{"compound": "(411) α-pentatantalum trisilicide surface", "method": "r²SCAN", "surface energy [J/m²]": 2.60}
{"compound": "LaRuB2", "space_group": "Pnma", "system": "(111) surface", "method": "GGA-PBE", "surface energy [J/m²]": 1.39}